First-principles data

Formula & System & Functional & Remark & IR intensity per cell with the field normal to the surface [km/mol] \\
\hline
α-cristobalite SiO₂(101) surface with 4.9 single silanol groups per nm² & band of the scissor of CH2 bonded to C and Si (one mode per cell) at the reacting site after the step O-H* + Si(nPr)(OMe)3 → O-Si(nPr)(OMe)2* + MeOH, 1.6 nm² supercell & rev-vdW-DF2 & not checked against measurements; the product may have lower forms & 4.4 \\
Si(001)-2×1 with adsorbed H on all spectator sites & band of the rock of GeH3 bonded to Ge (4 modes per cell) at the reacting site after the step Ge2H6(g) → GeH3* + GeH3* (at neighbouring atoms of two dimers in one row (bare Ge and bare Ge)), 2.4 nm² supercell & rev-vdW-DF2 & not checked against measurements; the product may have lower forms & 1.8 \\